First-principles data

RuRh5Pd2 (space group I4/mmm) by r²SCAN -> C11 397 GPa, C12 196 GPa, C13 186 GPa, C33 371 GPa, C44 145 GPa, C66 178 GPa
Rb2NiOsO6 (space group P-3m1) by r2SCAN+U -> calculated direct gap Eg^dir 0.95 eV, calculated SOC-corrected band gap 0.89 eV
Fr3Co2Br8 (space group R-3m) by r2SCAN+U+rVV10 -> size of the spin moment per cobalt atom with spin-orbit interaction included 2.50 μB, total spin magnetization with SOC 5.02 μB per formula unit
mitscherlichite (K2CuCl4·2H2O) by r2SCAN+U -> μ0M 0.054 T
Rb4KAg3F12 (space group I4/mmm) by r²SCAN -> minimum Ag–F interatomic distance 2.02 Å, minimum K–F interatomic distance 2.36 Å, minimum Rb–F interatomic distance 3.14 Å
Ag3In5 (space group P6_3/mcm) by r²SCAN -> formation enthalpy 0.04 eV/atom
Ta2WCr (space group Fm-3m) by r²SCAN -> interband part of Im ε(ω) at a photon energy of 0.5 eV 37, interband part of Im ε(ω) at a photon energy of 0.75 eV 42, interband part of Im ε(ω) at a photon energy of 1 eV 41, interband part of Im ε(ω) at a photon energy of 1.25 eV 27, interband part of Im ε(ω) at a photon energy of 1.5 eV 22, interband part of Im ε(ω) at a photon energy of 2 eV 21
KZnAuSe2 (space group Cmme) by r2SCAN+rVV10 -> energy spacing of the two uppermost valence bands 0.80 eV